| Compound | Space group | System | Functional | Remark | Result | measured |
|---|---|---|---|---|---|---|
| Cd$_{3}$Zn$_{2}$SSe$_{4}$ | Cm, no. 8 | neutral Zn$_\text{i}$ center, 30-atom simulation cell, with respect to the elemental phases | DFT (LDA) | doubtful: it includes the strain energy of another functional's geometry | formation energy E$_{f}$ 1.7 eV | - |
| magnesium tetraboride (MgB$_{4}$) | Pnma, no. 62 | Pd$_\text{Mg}$ center, substitution level 1/8 | hybrid DFT (HSE06) | doubtful | substitution energy 2.0 eV | - |
| Zr$_{2}$MoCu (110) surface | P4/mmm, no. 123 | 7.1 Å thick | DFT (PBEsol) | - | electron work function 4.3 eV | - |
| silver(I) tricyanomethanide (AgC$_{4}$N$_{3}$) | Ima2, no. 46 | free-standing 2D crystal, number of layers: 1 | rVV10 | - | calculated band-gap energy 3.3 eV | - |
| ScVP$_{2}$O$_{8}$ | C2/m, no. 12 | neutral Va$_\text{O}$ center (site 3 of 3), supercell size: 36 atoms | DFT (r2SCAN) | - | mean outward displacement of first-shell atoms from the defect site -0.189 angstrom; largest atomic shift in the host crystal 0.202 angstrom | - |
| Ca2Mg6Y | P6/mmm | - | HSEsol | - | calculated band-gap energy 0.0 eV | - |
| Ba2BiNbO6 | R3 | neutral Nb interstitial, 30-atom cell, from the pure elements | SCAN+rVV10 | doubtful: it includes the strain energy of another functional's geometry | formation energy E$_{f}$ -0.1 eV | - |
| scandium digermanide (ScGe$_{2}$) | Cmcm, no. 63 | (001) face, 7.6 Å thick | DFT (r2SCAN) | - | surface energy σ 1.2 J m-2 | - |
| Sr4MoAlO8 | Cmmm | neutral Mo interstitial, 28-atom cell, from the pure elements | hybrid DFT (HSE06) | doubtful: it includes the strain energy of another functional's geometry | formation energy E$_{f}$ 6.9 eV | - |
| In$_{2}$Al (001) surface | C2/c, no. 15 | 13.3 Å thick | DFT (PBEsol) | - | surface energy σ 0.6 J m-2 | - |
| MgCd$_{2}$Cu | Fmmm, no. 69 | - | DFT (PBEsol) | - | density of states within about 0.4 eV of the Fermi energy 0.281 states/eV per atom | - |
| L10 VIr | P4/mmm | Ga substituting for Ir, 12.5% Ga | hybrid DFT (HSE06) | - | density of states within about 0.4 eV of the Fermi energy 0.632 states/eV per atom | - |
| Au$_{7}$Ag$_{2}$ | P$\bar{3}$1m, no. 162 | Cd$_\text{Au}$ center (next to 6 Ag and 6 Au), substitution level 1/21 | hybrid DFT (HSE06) | doubtful | density of states within about 0.4 eV of the Fermi energy 0.255 states/eV per atom | - |
| L12 PuPd3 | Pm-3m | - | DFT (r2SCAN) | - | ΔH$_{f}$ 0.0 eV per atom | - |
| Ru2Al3 | I4/mmm | - | vdW-DF2 | - | density of states within about 0.4 eV of the Fermi energy 0.320 states/eV per atom | - |
| Li$_{2}$TlSbBr$_{6}$ | R$\bar{3}$, no. 148 | I$_\text{Br}$ center, substitution level 1/18 | DD-PBE0 | - | calculated largest energy gap near the Fermi level 3.713 eV; calculated HOMO-LUMO gap 3.713 eV | - |
| Sc$_{2}$PBi | P6$_{3}$/mmc, no. 194 | Sb$_\text{Bi}$ center, substitution level 1/8 | vdW-DF2 | - | density of states within about 0.4 eV of the Fermi energy 0.467 states/eV per atom | - |
| wurtzite aluminium arsenide | P6$_{3}$mc, no. 186 | - | DFT (PBEsol) | - | electron effective mass 0.30 mₑ | AlAs (F-43m): electron mass = 0.35 m_e (density-of-states, approximate) |
| CoPd$_{2}$Ni$_{4}$ (11$\bar{2}$0) surface | R3m, no. 160 | 3.9 Å thick | DFT (r2SCAN) | - | electron work function 4.5 eV | - |
| lead(II) metasilicate (PbSiO$_{3}$) | Pm$\bar{3}$m, no. 221 | - | CAM-B3LYP | - | calculated band-gap energy 6.1 eV | - |
| CdGe$_{2}$O$_{5}$ (100) surface | P$\bar{1}$, no. 2 | 9.7 Å thick | r2SCAN+D3(BJ)-ATM | - | surface energy σ 1.4 J m-2 | - |
| LaZrPd$_{2}$Sb$_{2}$ | - | slab model of the (11$\bar{2}$0) surface, film thickness ~9 Å, plane indexed on the ordered lattice, Gd replacing the outermost La atoms | hybrid DFT (HSE06) | - | magnetic moment 0.8 Bohr magnetons per atom | - |
| CrRh$_{2}$Pt | P4/mmm, no. 123 | Pd$_\text{Rh}$ center, substitution level 1/16 | OFR2 | - | density of states within about 0.4 eV of the Fermi energy 1.100 states/eV per atom; DOS spin polarization near E$_{F}$ 36.63 %; total magnetization of the cell 15.66 μ_B; largest on-site spin moment 2.580 μ_B | - |
| LaYMg$_{4}$Cd$_{2}$ | P4/mmm, no. 123 | - | SevenNet-0 (machine-learned potential) | - | C44 16.06 GPa; max. Γ phonon freq. (computed cell) 216.4 1/cm; enthalpy of mixing ΔH$_{mix}$ from the P4/mmm end members LaYCd$_{6}$ and LaYMg$_{6}$ -11.78 meV atom⁻¹; Poisson's ratio (Voigt–Reuss–Hill average) 0.395; polycrystalline longitudinal sound velocity 3.606 km s⁻¹; v$_{t}$ (polycrystal) 1.500 km s⁻¹ | - |